Computed values

According to PBEsol, a (11-20)-oriented surface of chromium indium chloride (Cr2InCl6) in No. 162 (12.4 Å film) has a calculated band gap E_g of 0.00 eV.

According to r2SCAN, a (11-20) film of LiZrSe2 (about 11 Å thick) has a calculated band gap E_g of 0.00 eV.

According to HISS, a (10-10) surface slab of LaScPd2Ga2 intermetallic (about 12 Å thick, with Al for the outermost Ga) has a calculated band gap E_g of 0.00 eV.

According to HSE06+D3, a freestanding sheet of Zr2S3Se in No. 12 (2 layers) has a calculated band gap E_g of 1.54 eV.

According to HSE06, MnAu3 intermetallic in No. 139 has a calculated band gap E_g of 0.00 eV.

At the PBEsol level, WGaSe4 in C2/m shows a calculated band gap E_g of 0.00 eV.

According to HSE06, a (010)-oriented surface of AuAg4Al intermetallic in No. 65 (12.5 Å film) has a calculated band gap E_g of 0.00 eV.

At the HSE06 level, TlAsTe2 in R-3m shows a calculated band gap E_g of 0.54 eV. In experiments on TlAsTe2 (amorphous), the optical gap is 0.62 eV (300 K).